Computed values

compound & symmetry & system & method & WF [eV] \\
\hline
RuV$_3$Zr$_2$ & P6$_3$/mmc & (10$\bar{1}$0)-oriented surface, thickness t = 9.0 Å & r²SCAN & 3.51 \\
IrZrP & Pnma & (100)-oriented surface, thickness t = 13.0 Å & HISS & 4.59 \\
Mg2RhSi & P63/mmc & (10-10) surface, 10.8 Å film & HSE06 & 3.62 \\
Co$_6$V$_7$ & R$\bar{3}$m & (10$\bar{1}$1)-oriented surface, thickness t = 11.9 Å & r²SCAN & 4.41 \\
Cu$_2$MoTi$_3$ & P4/mmm & (101)-oriented surface, thickness t = 11.8 Å & r²SCAN & 4.04 \\
Al$_2$BaGe$_2$ & I4/mmm & (100)-oriented surface, thickness t = 4.3 Å & HSE06 & 3.80 \\
Hf2NbTe6 & - & sheet & r²SCAN & 4.73 \\
AlAsO$_4$ & Cmmm & (100)-oriented surface, thickness t = 9.0 Å & vdW-DF3-opt1 & 7.75 \\